{"compound": "Cd₂ZnTe₃", "space_group": "Cc, no. 9", "method": "a fit to the RPA's screening (on r2SCAN's bands)", "range-separation parameter of the model dielectric function [Å⁻¹]": 1.14}
{"compound": "Y₂TeO₆", "space_group": "P2₁2₁2₁, no. 19", "method": "a fit to the RPA's screening (on r2SCAN's bands)", "range-separation parameter of the model dielectric function [Å⁻¹]": 1.43}
{"compound": "Ca₂NCl (calcium nitride chloride)", "space_group": "R-3m, no. 166", "method": "a fit to the RPA's screening (on r2SCAN's bands)", "range-separation parameter of the model dielectric function [Å⁻¹]": 1.33}
{"compound": "CaLu₂O₄", "space_group": "Pnma, no. 62", "method": "a fit to the RPA's screening (on r2SCAN's bands)", "range-separation parameter of the model dielectric function [Å⁻¹]": 1.46}
{"compound": "InAl₂P₃", "space_group": "Cc, no. 9", "method": "a fit to the RPA's screening (on r2SCAN's bands)", "range-separation parameter of the model dielectric function [Å⁻¹]": 1.20}
{"compound": "KCuZrS₃", "space_group": "Cmcm, no. 63", "method": "a fit to the RPA's screening (on r2SCAN's bands)", "range-separation parameter of the model dielectric function [Å⁻¹]": 1.26}
{"compound": "anti-K2NiF4-type Ca₄Bi₂O", "method": "a fit to the RPA's screening (on r2SCAN's bands)", "range-separation parameter of the model dielectric function [Å⁻¹]": 1.18}
{"compound": "chalcopyrite CuGaTe2", "space_group": "I-42d", "method": "a fit to the RPA's screening (on r2SCAN's bands)", "range-separation parameter of the model dielectric function [Å⁻¹]": 1.18}
{"compound": "Ba2TiO4", "space_group": "P21/c", "method": "a fit to the RPA's screening (on r2SCAN's bands)", "range-separation parameter of the model dielectric function [Å⁻¹]": 1.35}
{"compound": "Tm₃Al₅O₁₂ garnet", "method": "a fit to the RPA's screening (on r2SCAN's bands)", "range-separation parameter of the model dielectric function [Å⁻¹]": 1.43}
{"compound": "SrWN₃", "space_group": "P2₁/c, no. 14", "method": "a fit to the RPA's screening (on r2SCAN's bands)", "range-separation parameter of the model dielectric function [Å⁻¹]": 1.35}
{"compound": "MgPtF6", "space_group": "R-3", "method": "a fit to the RPA's screening (on r2SCAN's bands)", "range-separation parameter of the model dielectric function [Å⁻¹]": 1.42}
{"compound": "BaY₂F₈ (BYF)", "space_group": "C2/m, no. 12", "method": "a fit to the RPA's screening (on r2SCAN's bands)", "range-separation parameter of the model dielectric function [Å⁻¹]": 1.46}
{"compound": "orthorhombic silicon diarsenide", "space_group": "Pbam, no. 55", "method": "a fit to the RPA's screening (on r2SCAN's bands)", "range-separation parameter of the model dielectric function [Å⁻¹]": 1.20}
{"compound": "Mg₅ZnO₆", "space_group": "C2/m, no. 12", "method": "a fit to the RPA's screening (on r2SCAN's bands)", "range-separation parameter of the model dielectric function [Å⁻¹]": 1.47}
{"compound": "Bi₄Se₃S₃", "space_group": "Pmc2₁, no. 26", "method": "a fit to the RPA's screening (on r2SCAN's bands)", "range-separation parameter of the model dielectric function [Å⁻¹]": 1.21}
{"compound": "Mg₄ZnSe₅", "space_group": "Cmc2₁, no. 36", "method": "a fit to the RPA's screening (on r2SCAN's bands)", "range-separation parameter of the model dielectric function [Å⁻¹]": 1.15}
{"compound": "Li₃SbO₄ (lithium orthoantimonate)", "space_group": "P2/c, no. 13", "method": "a fit to the RPA's screening (on r2SCAN's bands)", "range-separation parameter of the model dielectric function [Å⁻¹]": 1.41}
{"compound": "RbSn₃As₃", "space_group": "Pnma, no. 62", "method": "a fit to the RPA's screening (on r2SCAN's bands)", "range-separation parameter of the model dielectric function [Å⁻¹]": 1.12}
{"compound": "chalcopyrite zinc silicon phosphide", "space_group": "I-42d, no. 122", "method": "a fit to the RPA's screening (on r2SCAN's bands)", "range-separation parameter of the model dielectric function [Å⁻¹]": 1.26}
{"compound": "SbSiTe₃", "space_group": "R-3, no. 148", "method": "a fit to the RPA's screening (on r2SCAN's bands)", "range-separation parameter of the model dielectric function [Å⁻¹]": 1.15}
{"compound": "CaB2C6", "space_group": "Amm2", "method": "a fit to the RPA's screening (on r2SCAN's bands)", "range-separation parameter of the model dielectric function [Å⁻¹]": 1.25}
{"compound": "CuAl₅S₈", "space_group": "P-42m, no. 111", "method": "a fit to the RPA's screening (on r2SCAN's bands)", "range-separation parameter of the model dielectric function [Å⁻¹]": 1.25}
{"compound": "BaGaAlO₄", "space_group": "C2, no. 5", "method": "a fit to the RPA's screening (on r2SCAN's bands)", "range-separation parameter of the model dielectric function [Å⁻¹]": 1.34}